DFT results

crystal  system  functional  remark  r(F-Mg) at the TS, bond formed [Å]  r(Ta-O) at the TS, bond formed [Å]  r(Ta-F) at the TS, bond broken [Å]  ω_imag at the TS, lower bound on its absolute value [1/cm]
bare MgO(100) surface  ligand transfer O* + TaF5 → O-TaF4* + F*, which hands F to a top Mg atom (originally bonded to 5 O), 1.41 nm² surface cell  r2SCAN+rVV10  the saddle may be that of another motion  1.85  1.98  4.50  111